Calculated properties

Compound	Space group	Case	Functional	Isomer shift against CaSnO3 or SnO2 (Sn) [mm/s]	Quadrupole splitting (Sn) [mm/s]	Field gradient Vzz (Sn) [×10²¹ V/m²]	Field gradient's asymmetry (Sn)
C₁₀H₁₀Br₈N₂Sn	P1̄	119Sn Mössbauer spectrum	r2SCAN+rVV10	1.03	-0.25	3.00	0.16
NSn₂Y₄	I4/mmm	119Sn Mössbauer spectrum	r²SCAN	1.73	0.41	-5.00	0.00
LaOSnTe₂	P4/nmm	119Sn Mössbauer spectrum	r2SCAN+rVV10	2.54	0.77	-9.31	0.00
Fe₂LaO₆Sn	P1	119Sn Mössbauer spectrum	r²SCAN	0.32	-0.32	3.78	0.20
BaHgSn	P6₃/mmc	119Sn Mössbauer spectrum	r²SCAN	1.98	1.48	-17.9	0.00
Ca2AcSnN	P4/mmm	119Sn Mössbauer spectrum	r2SCAN+rVV10	1.76	-0.40	4.80	0.00
Pt₂SbSnSr	P2₁/m	119Sn Mössbauer spectrum	r²SCAN	1.68	-0.44	4.81	0.82
ScCu9Sn2	R-3m	119Sn Mössbauer spectrum	r²SCAN	1.95	0.14	-1.69	0.00
Ag₄Ge₂La₃Sn₂	Immm	119Sn Mössbauer spectrum	r²SCAN	1.79	1.07	-11.7	0.83
BrO₂SbSn	Cmcm	119Sn Mössbauer spectrum	r²SCAN	4.08	0.41	-4.90	0.07
Ba2SnGeN	P21/m	119Sn Mössbauer spectrum	r2SCAN+rVV10	2.12	1.60	-17.5	0.81
Hf₂Ni₉Sn	P4/mmm	119Sn Mössbauer spectrum	r²SCAN	1.38	-0.09	1.03	0.00